Q: What does r2SCAN on r2SCAN+rVV10 geometries give for the reaction La-O + CH3OH → La-OCH3 + H-O of one molecule with one La-O bond in a-La2Si2O7 (attack on the La of one LaO6 unit, at a 2.16 Å bond selected for a low-lying TS and product, leaving O shared by 3 La at 127° and 138° to that bond) (remark: the same calculation in r2SCAN+rVV10 missed its lab check on reaction energies; a learned potential made the glass; other bonds change too; the search is unsure in glasses with a metal; the attacked bond doesn't fully break)?
A: The ΔE_rxn (vs. free molecule + empty glass, negative = favourable) is -0.66 eV.

Task: estimate the r2SCAN+rVV10 result for the reaction O-H* + ZnEt2 → O-ZnEt* + C2H6 (first ligand exchange) on hydroxylated rutile SnO2(110), with 4.7 terminal OH and 4.7 bridging OH per nm² (1.29 nm² cell) (remark: not checked against measurements; sensitive to the slab's thickness).
Answer: reaction energy ΔE, separated reactants → separated products -1.54 eV, best-site reaction energy including product desorption, from separated reactants to separated products (best of the sites found) -1.90 eV, reaction energy ΔE, separated reactants → adsorbed products (before desorption) -1.83 eV and energy needed to release the adsorbed product into the gas phase 0.29 eV

Task: estimate the optB88-vdW//rev-vdW-DF2 result for the decomposition of Al(CH3)2* to Al(CH3)* + CH3* on the (110) face of CoAl terminated by both aluminum and cobalt and carrying 14.3 Al adatoms per square nanometer (cell cross-section 0.91 nm^2) (remark: this method puts whole depositions too far uphill; an adsorbed state may be short-lived).
Answer: reaction energy with each species adsorbed separately -0.90 eV

Q: What does optB88-vdW//rev-vdW-DF2 give for the CH3C(CH)OH* → CH3C(CH)O* + H* step on a η2-CuAl(001) slab with Al/Cu termination, Miller indices referred to axes b < c < a (remark: not checked against measurements)?
A: The reaction energy with each species adsorbed separately is -1.10 eV.